crystal  system  functional  remark  core-level Cl 2p3/2 binding-energy shift (relative to Cl bonded to Al in gaseous AlMe2Cl) [eV]
hydroxyl-covered (0001) face of alpha-Al₂O₃ bearing 15.3 bridged OH groups per square nanometre  Cl atom (in CH3AlCl; bonded to Al; accepting an H bond from O) of the adsorbed product of the step O-H* + AlMe2Cl → O-AlMeCl* + CH4, coverage 0.73 × 10¹⁴ cm⁻²  HSE06 ΔSCF on r2SCAN+rVV10 geometries  not checked against measurements; the product may have lower forms  -3.36